O vacancy with added S near the amorphous HfO₂/amorphous InGaZnO₄ interface, 0.8 Å into the amorphous InGaZnO4 from interface 1 by HISS (remark: one site in one model; shallow levels aren't counted; the passivant doesn't stay bonded at the defect; includes a wider rearrangement of the stack; a more oxidized form may be more stable) => stable defect charge at EF − EV = 0, with EV that of a-InGaZnO₄ 6 e
O vacancy with added N near the amorphous Al₂O₃/amorphous InGaZnO₄ interface, 0.6 Å into the amorphous Al2O3 from interface 1 by TASK (remark: one site in one model; shallow levels aren't counted; the passivant doesn't stay bonded at the defect; includes a wider rearrangement of the stack; a more oxidized form may be more stable; its depth differs with its charge) => stable defect charge at EF − EV = 0, with EV that of a-InGaZnO₄ 5 e
near-interface Zn_Si in a-SiO₂/a-InGaZnO₄ (model 2), 1.9 Å into the amorphous SiO2 from interface 2, at a site bonded to 4 O by HISS (remark: one site in one model; shallow levels aren't counted; includes a wider rearrangement of the stack) => stable defect charge at EF − EV = 0, with EV that of a-InGaZnO₄ 0.00 e, stable charge state at the CBM of amorphous InGaZnO₄ -2 e